{"formula": "clean (2 × 1) Si(001) surface", "case": "band of the bend of CH bonded to three Si (2 modes per cell) at the reacting site after the step PH3(g) → PH2* + H* (at the two atoms of one dimer (bare Si and bare C)), cell area 2.4 nm²", "xc": "GGA-PBEsol", "remark": "not checked against measurements; the product may have lower forms; rough, from few k-points", "infrared intensity (per cell, summed over both in-plane directions) [km/mol]": 67}
{"formula": "α-cristobalite SiO2(101) with 4.9 single silanols per nm²", "case": "band of the Si-O stretch of O bonded to Hf and Si (mixed with the Hf-O stretch of O bonded to Hf and Si; one mode per cell) at the reacting site after the step Hf-O-H* + HfCl4 → Hf-O-HfCl3* + HCl (earlier: HfCl4 binds at O-H and loses Cl as HCl, then H2O replaces the grafted group's Cl with OH, releasing HCl (three times)), 1.6 nm² cell", "xc": "GGA-PBEsol", "remark": "not checked against measurements; the product may have lower forms", "infrared intensity (per cell, field normal to the surface) [km/mol]": 180}